Calculated properties

| crystal | space group | method | remark | energy of mixing from Pt3TeS4Se and Pd3TeS4Se in the R3 structure [meV/atom] |
|---|---|---|---|---|
| PdPt2TeS4Se | P1 | r2SCAN+rVV10 | doubtful: it includes the strain energy of another functional's geometry | 4.003 |